Calculated properties

## ZnPdF6 (space group R-3)
r²SCAN+rVV10 results
E_f: -1.93 eV atom⁻¹